## 4H-SiC (P63mc), Cl on C's site next to Si on C's site, 4H polytype, charge +2, spin 1/2, on the hexagonal site of C and the quasi-cubic site of C, about Cs symmetry, nucleus: Si with 4 C at 1.88 to 1.92 Å and 1 Si at 2.62 Å, 2.62 Å from the atom with the most spin
DD-PBE0 on HSE06 geometries results
remark: the isotropic part lacks core polarization
²⁹Si isotropic hyperfine coupling constant: -0.13 MHz
anisotropic HF interaction constant b for ²⁹Si (defined by A∥ = a + 2b): -1.50 MHz

## diamond cubic Si (Fd-3m), Sn on Si's site next to interstitial Cu, charge 0, spin 1/2, about C2v symmetry, nucleus: Si with 4 Si at 2.36 Å, 4.71 Å from the atom with the most spin, mean of 2 alike
r²SCAN on HSE06 geometries results
remark: probably depends on the cell's size; the isotropic part lacks core polarization
²⁹Si isotropic hyperfine coupling constant: -28.0 MHz
anisotropic HF interaction constant b for ²⁹Si (defined by A∥ = a + 2b): -0.44 MHz